Simulation summary

[r2SCAN meta-GGA] Hf2PtAu3 [P4mm]: Hf 5d partial density of states at the Fermi level per eV per Hf atom = 0.42, Pt 5d partial density of states at the Fermi level per eV per Pt atom = 0.079, Au 5d partial density of states at the Fermi level per eV per Au atom = 0.032
[r2SCAN meta-GGA] HoRuGa3 [Pm-3m]: Ho 5d partial density of states at the Fermi level per eV per Ho atom = 0.32, Ru 4d partial density of states at the Fermi level per eV per Ru atom = 0.61, Ga 4s partial density of states at the Fermi level per eV per Ga atom = 0.036, Ga 4p partial density of states at the Fermi level per eV per Ga atom = 0.17
[r2SCAN meta-GGA] AgZr4S8 [R-3m]: Ag 4d partial density of states at the Fermi level per eV per Ag atom = 0.046, Zr 4d partial density of states at the Fermi level per eV per Zr atom = 0.99, S 3p partial density of states at the Fermi level per eV per S atom = 0.12
[r2SCAN meta-GGA] LaCo6As4 [P-6m2]: La 5d partial density of states at the Fermi level per eV per La atom = 0.18, La 4f partial density of states at the Fermi level per eV per La atom = 0.068, Co 3d partial density of states at the Fermi level per eV per Co atom = 0.73, As 4s partial density of states at the Fermi level per eV per As atom = 0.035, As 4p partial density of states at the Fermi level per eV per As atom = 0.22
[r2SCAN meta-GGA] Mn3VS8 [P6_3mc]: Mn 3d partial density of states at the Fermi level per eV per Mn atom = 0.11, V 3d partial density of states at the Fermi level per eV per V atom = 1.41, S 3p partial density of states at the Fermi level per eV per S atom = 0.26
[r2SCAN meta-GGA] Ba2Mg4Zn3Al [P-4m2]: Ba 5d partial density of states at the Fermi level per eV per Ba atom = 1.14, Zn 3d partial density of states at the Fermi level per eV per Zn atom = 0.004, Al 3p partial density of states at the Fermi level per eV per Al atom = 0.72
[r2SCAN meta-GGA] La2Ir3Al [R-3m]: La 5d partial density of states at the Fermi level per eV per La atom = 0.31, La 4f partial density of states at the Fermi level per eV per La atom = 0.053, Ir 5d partial density of states at the Fermi level per eV per Ir atom = 0.25, Al 3p partial density of states at the Fermi level per eV per Al atom = 0.20
[r2SCAN meta-GGA] V2Se3 [C2/c]: V 3d partial density of states at the Fermi level per eV per V atom = 0.38, Se 4p partial density of states at the Fermi level per eV per Se atom = 0.12
[r2SCAN meta-GGA] Ta4CN3 [Pm-3m]: Ta 5d partial density of states at the Fermi level per eV per Ta atom = 0.60, C 2p partial density of states at the Fermi level per eV per C atom = 0.16, N 2p partial density of states at the Fermi level per eV per N atom = 0.13
[r2SCAN meta-GGA] Pd5Au6Sn [Immm]: Pd 4d partial density of states at the Fermi level per eV per Pd atom = 0.31, Au 5d partial density of states at the Fermi level per eV per Au atom = 0.14, Sn 5s partial density of states at the Fermi level per eV per Sn atom = 0.13, Sn 5p partial density of states at the Fermi level per eV per Sn atom = 0.43
[r2SCAN meta-GGA] Y2MgCu2 [C2/c]: Y 4d partial density of states at the Fermi level per eV per Y atom = 1.18, Cu 3d partial density of states at the Fermi level per eV per Cu atom = 0.084
[r2SCAN meta-GGA] Ba3Ni3Ga8 [Immm]: Ba 5d partial density of states at the Fermi level per eV per Ba atom = 0.32, Ni 3d partial density of states at the Fermi level per eV per Ni atom = 0.40, Ga 4s partial density of states at the Fermi level per eV per Ga atom = 0.037, Ga 4p partial density of states at the Fermi level per eV per Ga atom = 0.26